MgPtPdSn in #216 by r2SCAN+SOC → density of states N(E) averaged over approximately EF ± 0.2 eV 0.343 states/eV per atom, Fermi velocity averaged over the Fermi surface 9.634 10⁵ m/s
LaCoAl₅ in #123 by optB88-vdW → density of states N(E) averaged over approximately EF ± 0.2 eV 0.274 states/eV per atom
Pt₂CoAl₃ in #123 by r2SCAN+SOC → density of states N(E) averaged over approximately EF ± 0.2 eV 0.442 states/eV per atom
TaCo₂Sb₂ in #164 by HSE06 hybrid DFT → density of states N(E) averaged over approximately EF ± 0.2 eV 0.473 states/eV per atom, single-crystal elastic constant C11 207.3 GPa, single-crystal elastic constant C12 57.36 GPa, single-crystal elastic constant C13 5.53 GPa, single-crystal elastic constant C33 23.48 GPa, single-crystal elastic constant C44 -6.81 GPa
Li₂RhGa in #216 by r2SCAN meta-GGA → density of states N(E) averaged over approximately EF ± 0.2 eV 0.314 states/eV per atom, Fermi velocity averaged over the Fermi surface 8.165 10⁵ m/s, intraband plasma frequency ωp (isotropic average) 6.664 eV, product of resistivity and electron mean free path, averaged over directions 9.615 10⁻¹⁶ Ω m²
SrScPd₂Al in #119 by LAK → density of states N(E) averaged over approximately EF ± 0.2 eV 0.638 states/eV per atom
NiSe (nickel selenide) in #166 by HSE06 hybrid DFT → density of states N(E) averaged over approximately EF ± 0.2 eV 0.556 states/eV per atom, Fermi velocity averaged over the Fermi surface 5.551 10⁵ m/s
Zn₂Pb₂Bi₃As in #5 by DFT-LDA → density of states N(E) averaged over approximately EF ± 0.2 eV 0.127 states/eV per atom
LaCu₃B in #221 by DFT (PBEsol) → density of states N(E) averaged over approximately EF ± 0.2 eV 0.562 states/eV per atom, GH 33.10 GPa, Young's modulus (Voigt–Reuss–Hill average) 90.78 GPa, single-crystal elastic constant C11 214.1 GPa, single-crystal elastic constant C12 69.43 GPa, single-crystal elastic constant C44 18.41 GPa
Zr₂PdGa in #123 by r2SCAN meta-GGA → density of states N(E) averaged over approximately EF ± 0.2 eV 0.699 states/eV per atom, intraband plasma frequency ωp (isotropic average) 4.247 eV, basal-plane Drude plasma energy ħω_p 4.566 eV, ωp ∥ c 3.522 eV, product of resistivity and electron mean free path, averaged over directions 13.13 10⁻¹⁶ Ω m², (ρλ)_ab 11.41 10⁻¹⁶ Ω m²
RuIrGa₂ in #225 by DFT-LDA → density of states N(E) averaged over approximately EF ± 0.2 eV 0.335 states/eV per atom, Fermi velocity averaged over the Fermi surface 7.193 10⁵ m/s
Hf₃Si in #221 by DFT (PBEsol) (remark: doubtful) → density of states N(E) averaged over approximately EF ± 0.2 eV 0.837 states/eV per atom
ScNiSn in #186 by DFT (PBEsol) → density of states N(E) averaged over approximately EF ± 0.2 eV 0.736 states/eV per atom, GH 47.56 GPa, Young's modulus (Voigt–Reuss–Hill average) 124.0 GPa, single-crystal elastic constant C11 195.1 GPa, single-crystal elastic constant C12 112.3 GPa, single-crystal elastic constant C13 70.53 GPa
TaNiCo in #194, in the TaIrCo lattice by DFT-LDA → density of states N(E) averaged over approximately EF ± 0.2 eV 0.936 states/eV per atom, largest local spin magnetic moment μ_spin 0.000 μB
Ti₃Cr₂ in #166, in the Ti₃Mo₂ lattice by HISS → density of states N(E) averaged over approximately EF ± 0.2 eV 0.299 states/eV per atom
NbMoAs₂ in #44 by r2SCAN meta-GGA → density of states N(E) averaged over approximately EF ± 0.2 eV 0.386 states/eV per atom, Fermi velocity averaged over the Fermi surface 4.559 10⁵ m/s, intraband plasma frequency ωp (isotropic average) 3.669 eV, product of resistivity and electron mean free path, averaged over directions 18.20 10⁻¹⁶ Ω m²
Ag₅Cu₃ in #123, uniaxial ε_[110] = +1.5%, ε⊥ = 0 by rMS-RPBEl → density of states N(E) averaged over approximately EF ± 0.2 eV 0.279 states/eV per atom
LaHfPd₂Ga₂ in #164 by vdW-DF2 → density of states N(E) averaged over approximately EF ± 0.2 eV 0.936 states/eV per atom
KAg₂SbSe₄ in #121, +1% (100) biaxial strain, out-of-plane dimension fixed by DFT-LDA → density of states N(E) averaged over approximately EF ± 0.2 eV 0.035 states/eV per atom
In4AlPSb4 in R3m by DFT (PBEsol) → density of states N(E) averaged over approximately EF ± 0.2 eV 0.041 states/eV per atom
VGa in #63 by HSE06 hybrid DFT → density of states N(E) averaged over approximately EF ± 0.2 eV 0.234 states/eV per atom, Fermi velocity averaged over the Fermi surface 4.405 10⁵ m/s
WPtAu in #129 by HISS → density of states N(E) averaged over approximately EF ± 0.2 eV 0.332 states/eV per atom
TiTaWMo in #47 by DFT (PBEsol) → density of states N(E) averaged over approximately EF ± 0.2 eV 1.236 states/eV per atom, Fermi velocity averaged over the Fermi surface 4.795 10⁵ m/s, GH 54.67 GPa, Young's modulus (Voigt–Reuss–Hill average) 151.6 GPa, intraband plasma frequency ωp (isotropic average) 7.966 eV, product of resistivity and electron mean free path, averaged over directions 4.676 10⁻¹⁶ Ω m²
Ba₃GaO in #221, in the Ca₃GaO lattice by HSE06 hybrid DFT → density of states N(E) averaged over approximately EF ± 0.2 eV 0.661 states/eV per atom